Simulation summary

Q: What does DD-PBE0 on HSE06 geometries give for a Ga_N center in GaN (charge +3, spin 1/2, about Cs symmetry, nucleus: Ga with 2 N at 2.13 Å and 3 Ga at 2.38 to 2.39 Å, part of the defect and with the most spin) (remark: this charge is never the stable one; the sign means little, as η is near 1)?
A: The nuclear quadrupole coupling constant (NQCC) of gallium-69 is 31.8 MHz.